Simulation summary

Q: What does r²SCAN+U give for Ca$_{2}$FeO$_{3}$ (space group C2/m) (remark: the magnetic order is undecided)?
A: The max. atomic moment is 3.54 μB.